Calculated properties

[r2SCAN meta-GGA] gold (Au) in Fm-3m, W solute (remark: this method missed its lab check on differences between solutes): equilibrium activation energy of diffusion by vacancies, from its most stable site = 1.83 eV
[HSE06 ΔSCF on r2SCAN+rVV10 geometries] a-Al2O3 (7.2 F/nm²), surface Al atom (bonded to 4 O and F, and to O of the adsorbate; 1.8 Å below the adsorbate-free surface's top heavy atom) beside intact adsorbed RuO4, coverage 0.90 per nm² (remark: its lab check passed, but had no case like this; one small patch, and a learned potential made the glass; the surface is metastable, as it has a lower form; its calibration, in a metal, may not carry over): core-level Al 2p3/2 binding energy (from the vacuum level of the adsorbate-free surface, calibrated to one measured line) = 81.85 eV
[binary-encounter-Bethe (BEB) theory on G0W0 levels//ωB97X-D3(BJ)] gaseous AlH(OMe)2, name: hydridodimethoxoaluminium (remark: not checked against measurements): total electron-impact ionization cross section at 100 eV = 12.4 Å², total electron-impact ionization cross section at 200 eV = 10.1 Å², total electron-impact ionization cross section at 500 eV = 5.99 Å², total electron-impact ionization cross section at 1000 eV = 3.65 Å²
[r2SCAN with HSE06 band edges] ordered Mg0.5Zn0.5O in Pmc2_1, substitutional iridium impurity at the magnesium site (IrMg), an ordered alloy, in the growth that favours it most, with chemical potentials relative to the elements of 0 eV for Ir and -4.52 eV for Mg (remark: the host itself is unstable; the chemical potentials are unsure; the defect may not keep this charge in a larger cell; not checked against measurements): formation energy with Fermi level at valence band top (charge -2) = 11.59 eV
[r2SCAN on r2SCAN+rVV10 geometries] clean (0001) surface of cobalt, surface Co atom (bonded to 9 Co, and to W of the adsorbate; 0.1 Å below the adsorbate-free surface's top heavy atom) beside the adsorbed product of the step WF6 → WF5* + F*, coverage 1.19 per nm² (remark: the product may have lower forms): Bader charge of Co (ground state) = -0.31 e, Bader charge of Co (with the core hole, counting its charge) = -0.34 e, local spin moment of Co (ground state) = 1.17 μB, local spin moment of Co (with the core hole) = 0.23 μB
[RPBE//rev-vdW-DF2] Ru(CH3CH(CH2)CH3)Cl3* → RuCl3* + CH3CH(CH2)CH3* on the Al/Ru-terminated RuAl(110) surface: activation barrier from the adsorbed reactant = 0.64 eV
[binary-encounter-Bethe (BEB) theory on G0W0 levels//ωB97X-D3(BJ)] gaseous TeO2F, name: fluorodioxotellurium (remark: not checked against measurements): electron energy at the peak of the ionization cross section = 92 eV
[HSE06 on r2SCAN geometries] P-doped GaN (P63mc, 2.78% of N sites substituted, 1.2×10²¹ cm⁻³), periodic array of neutral dopants, at the undoped r2SCAN lattice, no spin-orbit coupling (remark: not checked against measurements): band velocity relative to the undoped band's (corrected for the array's band folding, conduction band, at the level that one electron per dopant would reach) = 0.99, spectral weight kept by the unfolded band (conduction band, at the level that one electron per dopant would reach) = 95 %, share of the band on P (conduction band, at the level that one electron per dopant would reach) = 0.8 %, share of the band on the replaced atom before doping (conduction band, at the level that one electron per dopant would reach) = 1.8 %
[rev-vdW-DF2//r2SCAN+rVV10] hydroxylated monoclinic ZrO2(-111) surface bearing 4.5 bridging OH per nm², reaction O-Zr(NEt2)3* + H2O → O-Zr(NEt2)2(OH)* + HNEt2 (co-reactant's ligand exchange; following O-H* + Zr(NEt2)4 → O-Zr(NEt2)3* + HNEt2; the grafted Zr is bonded to two O of the surface), 1.33 nm² cell (remark: not checked against measurements): adsorption energy before reaction (negative if bound) = -1.15 eV, reaction energy (from the separated reactants to the separated products, at the best site found) = -1.06 eV
[LAK on r2SCAN geometries] amorphous oxide of In and Ga in the atomic ratio 1:1, O atom (bonded to 2 In and 1 Ga at 1.91 to 2.13 Å), defect-free, quenched sample 6 (remark: such values missed their lab check; a learned potential made the glass): quadrupole coupling C_Q of ¹⁷O = 4.41 MHz
[r2SCAN on r2SCAN+rVV10 geometries] clean (110) surface of molybdenum, F atom (bonded to Si, and to Mo of the surface) of intact adsorbed SiMe3F, coverage 0.89 per nm² (remark: at best metastable, as a reacted form is lower): Bader charge of F (ground state) = -0.89 e, Bader charge of F (with the core hole, counting its charge) = -0.13 e, adsorbate's gain of Bader electrons with the core hole (which overstates the charge transfer) = 0.24
[HSE06 on r2SCAN geometries] amorphous 1:4:1 indium-gallium-zinc oxide, In atom (bonded to 6 O; 2.52 Å from the defect) at interstitial H (charge +1; as a hydroxyl; nearest metals Ga at 2.3 Å, In at 2.5 Å, In at 2.5 Å, Ga at 2.6 Å and Ga at 2.8 Å) (remark: such values missed their lab check, which had only other elements; a learned potential made the glass): quadrupole coupling C_Q of ¹¹⁵In = -133 MHz
[r2SCAN on HSE06 geometries] periclase (magnesium oxide), gallium–sodium complex (GaMg–NaMg), charge -1, spin 1/2, about C2v symmetry, nucleus: O with 4 Mg at 2.02 to 2.12 Å, 1 Ga at 2.09 Å and 1 Na at 2.23 Å, 2.09 Å from the atom with the most spin, mean of 2 alike (remark: this charge is never the stable one; in a test radical the isotropic part was over 25% off the all-electron value): isotropic ¹⁷O hyperfine coupling a = -113 MHz, axial ¹⁷O hyperfine coupling b (A∥ = a + 2b) = -10.5 MHz
[rev-vdW-DF2 on r2SCAN+rVV10 geometries] amorphous SiC:H with a hydrogen content of 42 at.% (simulation cell Si40C44H60), reaction Si-C + HCl → Si-Cl + H-C of one molecule with one Si-C bond, at one 1.89 Å bond picked for a low product, with the attacked Si bonded to 4 C, and the leaving C to 1 H and 3 Si at angles of 84°, 113° and 116° to the bond (remark: the same calculation in r2SCAN+rVV10 missed its lab check on reaction energies; the glass is a bond-switching model): reaction energy (from the free gas and the empty glass, negative if favourable) = -1.54 eV
[HSE06 hybrid DFT] B4 zinc oxide, substitutional osmium impurity at the zinc site (OsZn), charge +1, spin 3/2, about Cs symmetry, nucleus: O with 3 Zn at 2.00 to 2.03 Å and 1 Os at 2.09 Å, 2.09 Å from the atom with the most spin (remark: the ground state is unsure): principal ¹⁷O hyperfine value (smallest in size) = 2.02 MHz, principal ¹⁷O hyperfine value (middle in size) = 3.28 MHz, principal ¹⁷O hyperfine value (largest in size) = -4.87 MHz, core-polarization part of the isotropic ¹⁷O hyperfine coupling = 0.94 MHz
[r2SCAN meta-GGA] amorphous oxide of In and Ga in the atomic ratio 1:5, O atom (bonded to 3 Ga; 2.60 Å from the defect) at an O vacancy with two H 4.2 and 7.2 Å away (charge +2; as one H on metal and a hydroxyl; the missing O was bonded to 3 Ga; the metals nearest to the vacant site are Ga at 1.9 Å, Ga at 2.2 Å, Ga at 2.3 Å, Ga at 3.0 Å and Ga at 3.0 Å) (remark: such values missed their lab check; a learned potential made the glass): quadrupole coupling C_Q of ¹⁷O = 6.10 MHz, field-gradient asymmetry η = 0.31
[PBEsol on r2SCAN geometries] RhAl in Pm-3m, Na migration by the vacancy mechanism, on Al's site, paired with a vacancy of Al, rich limits set by the pure elements or spontaneous vacancies, ignoring other compounds (remark: the same calculation in r2SCAN missed its lab check; an upper bound; diffusion in real samples may be far faster): activation energy of diffusion with equilibrium vacancies (Rh-rich) = 2.32 eV, activation energy of diffusion with equilibrium vacancies (Al-rich) = 4.25 eV
[rev-vdW-DF2] CHOH adsorbed on Rh(111) precovered with 9.9 F per nm², 1.01 nm² cell: shortest bond from adsorbate C to surface Rh = 2.12 Å, C-H bond length within the adsorbate = 1.12 Å, C-O bond length within the adsorbate = 1.28 Å, O-H bond length within the adsorbate = 1.07 Å
[r2SCAN on HSE06 geometries] ZrSiO4 in I41/amd, vacancy of O next to interstitial H, charge -2, spin 1/2, about C1 symmetry, nucleus: Zr with 1 H at 1.87 Å and 6 O at 2.23 to 2.66 Å, with the most spin (remark: hardly checked against measurements for such a metal; the orbital term is left out, and may be large; the isotropic part lacks core polarization; in a test radical the isotropic part was over 25% off the all-electron value): axial ⁹¹Zr hyperfine coupling b (A∥ = a + 2b) = 11.3 MHz
[HSE06 on r2SCAN geometries] anatase TiO2:Hf (I41/amd) with Hf_Ti on 6.25% of Ti sites, 1.8×10²¹ cm⁻³, periodic array of neutral dopants, at the undoped r2SCAN lattice, no spin-orbit coupling (remark: not checked against measurements): band velocity relative to the undoped band's (corrected for the array's band folding, conduction band, at the level that one electron per dopant would reach) = 1.02, spectral weight kept by the unfolded band (conduction band, at the level that one electron per dopant would reach) = 93 %, share of the band on Hf (conduction band, at the level that one electron per dopant would reach) = 0.5 %, share of the band on the replaced atom before doping (conduction band, at the level that one electron per dopant would reach) = 6.0 %
[r2SCAN+rVV10] glassy WO3, reaction W-O + HBr → W-Br + H-O of one molecule with one W-O bond, at one 2.02 Å bond picked for a low transition state, with the attacked W bonded to 5 O, and the leaving O to 2 W at an angle of 145° to the bond, before the molecule comes (remark: a learned potential made the glass; its cells are open ones, with large voids): Bader charge of the attacked W = 3.00 e, Bader charge of the leaving O = -1.03 e
[rev-vdW-DF2 with HSE06 band edges] rocksalt lead selenide, interstitial nitrogen atom (N_i), with the pure elements as reservoirs (remark: a lower state may be missing; not checked against measurements): formation energy with Fermi level in mid gap = 2.71 eV, most stable charge with Fermi level in mid gap = -1 e
[rev-vdW-DF2] reaction Ni(CH2CHCH2)(Cp)* → Ni(Cp)* + CH2CHCH2* on Ni-terminated δ-Ni2Si(100) (axes b < a < c) precovered with 13.4 Si per nm², 1.05 nm² cell (remark: the surface itself rearranges): Ni-C distance in the transition state (breaking bond) = 2.53 Å, magnitude of the transition state's imaginary frequency (rigid slab) = 79 cm-1, net Bader charge on the adsorbate in the transition state = -0.69 e, zero-point correction to the forward barrier = -0.04 eV
[ωB97M-V/SMD//B3LYP-D4] the aqueous cleavage of the Ge-O bond of Ge(OH)3-OH by water, 3 further explicit waters, in pure water, associative path (remark: this method missed its lab check; in ωB97M-V/SMD it lies below a neighboring minimum, so is no barrier from that side): Gibbs energy of the second transition state relative to the separated reactants (2 H transfers, 25 °C) = 60.3 kJ/mol, Gibbs energy of the third transition state relative to the separated reactants (2 H transfers, 25 °C) = 60.9 kJ/mol, Gibbs energy of the fourth transition state relative to the separated reactants (Ge-O breaks, 25 °C) = 31.9 kJ/mol